Simulation summary

1. gaseous BeCl2, name: beryllium dichloride: G0W0@ωB97X-D3(BJ)//ωB97X-D3(BJ) (remark: not checked against measurements) binding energy of occupied level 2 (counted from the highest, with levels of like energy grouped) 13.0 eV, binding energy of occupied level 3 (counted from the highest, with levels of like energy grouped) 14.3 eV, binding energy of occupied level 4 (counted from the highest, with levels of like energy grouped) 14.8 eV, binding energy of occupied level 5 (counted from the highest, with levels of like energy grouped) 25.5 eV